Compound, Method, Result
the gas-phase protolysis TaF4I + HI → TaF3I2 + HF, ωB97X-D3(BJ), length of the newly formed Ta–I bond in the first product 2.61 Å; Mayer bond index for the Ta-I bond formed in the first product 1.22; q_Hirshfeld(Ta) in product 1 0.70 e; r_H–F (new bond in product 2) 0.93 Å; MBO of the newly formed H–F bond in product 2 0.97
gas-phase reaction TaCl4I + HI → TaCl3I2 + HCl, ωB97X-D3(BJ), length of the newly formed Ta–I bond in the first product 2.61 Å; Mayer bond index for the Ta-I bond formed in the first product 1.26; q_Hirshfeld(Ta) in product 1 0.48 e; r_H–Cl (new bond in product 2) 1.28 Å; MBO of the newly formed H–Cl bond in product 2 0.99